Simulation summary

Task: estimate the rev-vdW-DF2 result for Bi2Ga2Se3Te3 [R3m].
Answer: V/N 28.0 Å^3/atom